{"compound": "amorphous indium gallium oxide with an atomic In:Ga ratio of 3:1", "system": "O atom (neighbours Ga at 2.06 Å (which has 4 O), In at 2.09 Å (4 O), In at 2.20 Å (6 O), In at 2.63 Å (6 O); 2.82 Å from the defect) at an O vacancy (charge +1; the missing O was bonded to 3 In and 1 Ga; nearest metals Ga at 1.7 Å, In at 1.9 Å, In at 2.4 Å, In at 3.2 Å and Ga at 3.4 Å)", "method": "LAK on r2SCAN geometries", "remark": "not checked against measurements; a learned potential made the glass; it may ionize in a larger cell; this form is never the stable one in HSE06", "isotropic ¹⁷O hyperfine constant a_iso [MHz]": -128, "¹⁷O hyperfine tensor eigenvalue closest to zero [MHz]": -116, "intermediate-magnitude principal value of the ¹⁷O hyperfine tensor [MHz]": -116, "principal ¹⁷O hyperfine coupling constant of largest magnitude [MHz]": -153}
{"compound": "AlCl3 adsorbed on freestanding graphene", "system": "coverage 0.77 × 10¹⁴ cm⁻², molecular state", "method": "rev-vdW-DF2//r2SCAN+rVV10", "remark": "not checked against measurements; counts from the monomer, though the vapour can be largely dimers", "adsorption energy (negative if bound) [eV]": -0.49}
{"compound": "wurtzite GaN with 25% Sc on the cation sublattice", "system": "(0001) film, +3% biaxial strain, one Ga36Sc12N48 SQS", "method": "r²SCAN", "remark": "not checked against measurements", "piezoelectrically stiffened longitudinal sound velocity along the c axis [km/s]": 6.98}
{"compound": "amorphous In-Ga-Zn-O (In:Ga:Zn = 4:2:3)", "system": "Ga atom (neighbours O at 1.82, 1.84 and 1.96 Å; H at 1.59 Å; nearest metal In at 3.20 Å; 1.59 Å from the defect) at an O vacancy holding two H (charge +2; as one H on metal and a hydroxyl; the missing O was bonded to 2 In and 2 Ga; nearest metals Ga at 1.8 Å, Ga at 2.2 Å, In at 2.4 Å, In at 2.5 Å and Zn at 3.5 Å)", "method": "LAK on r2SCAN geometries", "remark": "such values missed their lab check; a learned potential made the glass", "⁷¹Ga C_Q [MHz]": 26.4, "η (EFG)": 0.46}
{"compound": "amorphous Si40O40N18C10H14 cell representing SiOCN with 11 at.% H", "system": "one H2O molecule, migration bottleneck in a single cell, within a ring of 10 Si, 3 C, 2 N and 5 O, nearest atom of the unperturbed glass 2.29 Å from the center, H–O the shortest contact at 1.59 Å", "method": "transition-state theory on r2SCAN+rVV10", "remark": "not checked against measurements; the glass is a bond-switching model; may hold only below about 10^1 Pa; for the intact gas, which may also react with the glass; uncertain by an order of magnitude or more; a real film may be far more permeable", "decadic logarithm of the gas permeability coefficient in mol·m⁻¹·s⁻¹·Pa⁻¹ for that cell at infinite dilution and 25 °C": -18.5}
{"compound": "wurtzite AlN with 16.7% La on the cation sublattice", "system": "(0001) film, -2% biaxial strain, one Al40La8N48 SQS", "method": "HSE06 on r2SCAN+rVV10 geometries", "remark": "this method missed its lab check", "calculated band gap (counting any defect levels) [eV]": 3.63}
{"compound": "gas-phase dissociation TaCl(OMe)⁺ → Ta(OMe)⁺ + Cl", "method": "ωB97M-V//ωB97X-D3(BJ)", "remark": "not checked against measurements; a ground state's spin is unsure", "ΔE of dissociation at 0 K [eV]": 4.76}
{"compound": "amorphous InGaZnO4 (cooled at 3 K/ps)", "system": "O atom (bonded to 2 In, 1 Ga and 1 Zn; 2.87 Å from the defect) at an O vacancy holding two H (charge 0; as two H on metals; the missing O was bonded to 2 In and 1 Ga; nearest metals Ga at 1.9 Å, In at 2.0 Å, In at 2.5 Å, Zn at 3.1 Å and Ga at 3.4 Å)", "method": "r²SCAN", "remark": "such values missed their lab check; a learned potential made the glass; the sign means little, as η is near 1", "oxygen-17 quadrupolar coupling C_Q [MHz]": 2.39, "η (EFG)": 0.90}
{"compound": "polar orthorhombic (Pca21) HfO2 with Gd on 6.25% of the cation sites and compensating vacancies on 1.56% of the O sites", "system": "(111) film at +2% biaxial strain, one quasi-random Hf30Gd2O63 cell, single domain, axis 1 the long one and 3 along the polarization as counted from fluorite", "method": "PBEsol", "remark": "not checked against measurements", "elastic constant C44 [GPa]": 77, "elastic constant C55 [GPa]": 55, "elastic constant C66 [GPa]": 97}
{"compound": "the aqueous cleavage of the Si-C bond of SiF3-CH3 (a cluster model of a low-k organosilicate) by two HF", "system": "3 further explicit waters, etchant at 1 mol/L, its parts already together, associative path", "method": "ωB97M-V/SMD//B3LYP-D4", "remark": "this method missed its lab check; the change with temperature is unreliable", "Gibbs free energy barrier at 80 °C (largest rise from the reactants or any preceding minimum) [kJ mol⁻¹]": 151.3, "decadic logarithm of the Eyring–Polanyi rate per bond in s⁻¹ at 80 °C with the pre-formed etchant complex at 1 mol dm⁻³": -9.5}
{"compound": "reaction Mo(C6H6)* + O* → Mo(cyclo[CCHCHCHCHCH])* + OH* on Mo(321)", "method": "r2SCAN+rVV10//rev-vdW-DF2", "remark": "this method puts whole depositions too far uphill", "ΔEr (each adsorbed species calculated separately) [eV]": 0.40}
{"compound": "gas-phase AsH3 elimination from Ga(AsH3)⁺ leaving bare Ga⁺", "method": "ωB97M-V//ωB97X-D3(BJ)", "remark": "not checked against measurements", "ΔE of dissociation at 0 K [eV]": 0.66}
{"compound": "gas-phase electron-impact dissociative ionization Ge(SH)2 + e⁻ → SH⁺ + Ge(SH) + 2e⁻", "method": "ωB97M-V//ωB97X-D3(BJ)", "remark": "not checked against measurements", "0 K thermochemical threshold energy [eV]": 13.63}
{"compound": "polar o-HfO2 co-doped on the cation sublattice with La (12.5%) and Ta (12.5%)", "system": "unstressed, one Hf24La4Ta4O64 special quasi-random structure, single-domain, long axis labelled 1, positive 3 along the polarization relative to the fluorite parent phase", "method": "LDA", "remark": "not checked against measurements", "piezoelectric coefficient e33 [C/m²]": -2.29, "piezoelectric coefficient e31 [C/m²]": -1.64, "piezoelectric coefficient e32 [C/m²]": -1.25, "piezoelectric coefficient e15 [C/m²]": -0.19, "piezoelectric coefficient e24 [C/m²]": 0.85}
{"compound": "isolated Mn atom on substrate-free 1T-HfSe2 single layer with a cross-layer Se vacancy pair on nearest-neighbour top and bottom sites", "method": "r2SCAN+rVV10", "remark": "not checked against measurements; the top is a crossing of two electronic states; the empty opening is metastable; assumes that the spin changes freely", "activation energy for penetration of the sheet from the site where it lands [eV]": 1.43}
{"compound": "single Cu adatom on Cu(111) with the in-plane lattice compressed by 1.5% in both directions", "method": "transition-state theory on PBEsol with r2SCAN+rVV10's prefactor", "remark": "not checked against measurements; only a scale, as the barrier is under 3 kT", "k_hop per path along the easiest direction (T = 25 °C) [s⁻¹]": 2.5e+11, "k_hop per path along the easiest direction (T = 100 °C) [s⁻¹]": 3.7e+11, "k_hop per path along the easiest direction (T = 250 °C) [s⁻¹]": 6e+11, "k_hop per path along the easiest direction (T = 400 °C) [s⁻¹]": 7.8e+11}
{"compound": "short-circuited NiSi2(001)/HfO2(001)/NiSi2(001) capacitor with a ferroelectric Pca2_1 film and Ni-terminated electrodes", "system": "film thickness 8 cation planes, fluorite-structured NiSi2 strained in-plane to match the film, atomically sharp interfaces, single-domain state, P measured from cubic fluorite", "method": "HSE06 band edges on the r2SCAN+rVV10 line-up", "remark": "this method missed its lab check; the electrode is strained by up to 6.7%", "Φn (P pointing away from the interface) [eV]": 3.30, "electron barrier height for polarization directed toward the interface [eV]": 3.41, "EF − EV at the interface that the polarisation points away from [eV]": 2.85, "EF − EV at the interface that the polarisation points towards [eV]": 2.74}
{"compound": "the gas-phase reaction CH3CH(CH3)NH2 → CH3CHCH2 + NH3", "method": "optB88-vdW//PBE0-D3(BJ)", "remark": "the same calculation in ωB97M-V missed its lab check on main-group barriers", "transition-state enthalpy relative to reactants at 298 K, one step [kJ mol⁻¹]": 265.4}
{"compound": "polar orthorhombic (Pca21) ZrO2 with Si on 6.25% of the cation sites", "system": "(001) film at -2% biaxial strain, one quasi-random Zr30Si2O64 cell, single domain, axis 1 the long one and 3 along the polarization as counted from fluorite", "method": "r2SCAN+rVV10", "frozen-ion elastic constant C33 [GPa]": 470}
{"compound": "Al(C2H5)2Cp adsorbed on Al-terminated θ-CuAl2(001)", "method": "rev-vdW-DF2", "remark": "this method missed its lab check", "formation energy (against Al(C2H5)2Cp(g)) [eV]": -1.16, "ΔEf (vs. Al(s), CH4(g), H2(g)) [eV]": 7.47}
{"compound": "HBr* + * → Br* + H* on Si-terminated Mo3Si(110), with * a surface site", "method": "harmonic transition-state theory on r2SCAN+rVV10//rev-vdW-DF2", "remark": "the same calculation in rev-vdW-DF2 missed its lab check on barriers", "base-10 logarithm of the forward reaction rate constant in s⁻¹ at 200 °C": 12.2, "base-10 logarithm of the forward reaction rate constant in s⁻¹ at 300 °C": 12.2, "base-10 logarithm of the forward reaction rate constant in s⁻¹ at 400 °C": 12.2, "log10(k_rev/s⁻¹) at 300 °C, per site at unit coverages": 4.0, "log10 of the reactive sticking coefficient at 300 °C": -0.1}
{"compound": "beta-trisilicon tetranitride", "system": "H_{i} center, charge state 0, total spin S = 1/2, approx. point group C3h", "method": "r2SCAN on HSE06 geometries", "remark": "this charge is never the stable one", "integrated spin density summed over all H sites [electrons]": 0.79, "integrated spin density summed over all N sites [electrons]": 0.21, "integrated spin density summed over all Si sites [electrons]": 0.00}
{"compound": "gas-phase DEA reaction GaCl(OH)2 + e⁻ → Ga(OH)2 + Cl⁻", "method": "PBE0-D3(BJ)//ωB97X-D3(BJ)", "remark": "not checked against measurements", "0 K thermochemical threshold energy [eV]": 0.69}
{"compound": "isolated W atom on defective free-standing ML 1H-TaS2 (one V_S, upper S sublayer)", "method": "rev-vdW-DF2", "remark": "not checked against measurements; from below, a trap on the path costs more to leave", "penetration barrier from above, relative to the landing site [eV]": 1.92, "activation energy for passing through the sheet from below, starting from the landing site [eV]": 1.51}
{"compound": "gaseous CH3NHCHCH3", "method": "ωB97M-V//ωB97X-D3(BJ)", "remark": "not checked against measurements", "adiabatic ionisation energy [eV]": 5.29}
{"compound": "ZrO2", "space_group": "Pca21", "system": "Ge on Zr's site", "method": "HSE06", "remark": "the carriers may be the host's own; a charge may not be stable; the host's gap may be too narrow", "transition level (0/2+) above Ev [eV]": 1.01, "transition level (0/2+) below Ec [eV]": 4.51}
{"compound": "hydroxylated m-HfO2(-111), OH_t = 2.3 nm⁻² and OH_br = 2.3 nm⁻² (t = terminal, br = bridging)", "system": "reaction O-H* + Ir(acac)3 → O-Ir(acac)2* + Hacac (first ligand exchange), 1.31 nm² supercell", "method": "ωB97M-V//r2SCAN+rVV10", "remark": "r2SCAN+rVV10 missed its lab check on barriers; crowded by its periodic images", "activation barrier relative to the adsorbed state [eV]": 1.61, "reverse barrier (from the adsorbed state) [eV]": 2.61}
{"compound": "clean Si(001)-(2×1) capped with a single atomic layer of Ge", "system": "reaction Sn (adatom) + Ge (top layer) → Sn (top layer) + Ge (adatom) (an adatom's exchange into the top layer), 2.36 nm² supercell", "method": "r2SCAN+rVV10", "remark": "not checked against measurements; a spin crossing wasn't calculated; its electronic state is in doubt", "Ea [eV]": 1.04, "reverse reaction barrier measured from an intermediate [eV]": 0.79}
{"compound": "TiN", "space_group": "Fm-3m", "system": "free-standing 0.64 nm thick (100) film, 3 atomic layers, with 5.6 H atoms/nm² adsorbed in an ordered layer on the top face", "method": "RPBE on rescaled r2SCAN geometries", "remark": "not checked against measurements", "adsorption energy per H atom relative to ½ H2 (negative = bound, no ZPE) [eV]": 0.57}
{"compound": "the gas-phase dissociation AlHMe → AlMe + H", "method": "ωB97M-V//ωB97X-D3(BJ)", "remark": "not checked against measurements", "ΔE_diss(0 K) [eV]": 1.83}
{"compound": "Pca2₁ Hf0.5Zr0.5O2", "system": "(111)-oriented film, ε = -2% (biaxial), one Hf16Zr16O64 special quasirandom structure, monodomain, x1 along the long cell axis, x3 along P referenced to fluorite", "method": "PBEsol", "remark": "not checked against measurements", "piezoelectric coefficient e33 [C/m²]": -1.85, "piezoelectric coefficient e31 [C/m²]": -1.18, "piezoelectric coefficient e32 [C/m²]": -1.68, "piezoelectric coefficient e15 [C/m²]": -0.16, "piezoelectric coefficient e24 [C/m²]": 0.77}
{"compound": "the first intermediate in the aqueous cleavage of the Si-Sn bond of SiF3-SnH3 (a cluster model of SiGeSn) by F⁻", "system": "3 further explicit waters, etchant at 1 mol/L, associative path; at this point: adduct", "method": "ωB97M-V/SMD//B3LYP-D4", "WBI of the Si–Sn bond to the leaving group": 0.87, "intrinsic atomic orbital partial charge on the central silicon atom [e]": 1.65, "IAO-derived partial atomic charge on the Sn being displaced [e]": 0.37}